Simulation summary

crystal, method, remark, transition-state Co–C bond length for the bond being broken [angstrom], total net Bader charge of the adsorbed species in the TS geometry [e], ZPE correction to the forward barrier [eV]
dissociation step *Co(CO)₂(NO) → *Co(CO)(NO) + *CO on the (110) facet of CoSi₂ terminated by both Co and Si, rev-vdW-DF2, the saddle has no imaginary mode on a rigid slab, 1.98, -1.74, -0.01